DFT results

crystal; space group; case; theory; result
tetragonal tin monophosphide; I4mm, tetragonal; -3% biaxial strain in the (001) plane; PBE; cell volume per atom 21.9 Å3/atom
rhombohedral CdMgS₂; R3m, rhombohedral; +3% biaxial strain in the (10-10) plane; PBE; "strain-induced change in total energy 11.10 meV atom⁻¹; average in-plane stress (tensile positive) 2.331 GPa"
tetragonal Au₂Ti; I4/mmm, tetragonal; -; r²SCAN; net spin moment 0.18 μ_B/atom
cubic AuCl₆GaRb₂; Fm-3m, cubic; -; PBEsol; cell volume per atom 25.5 Å3/atom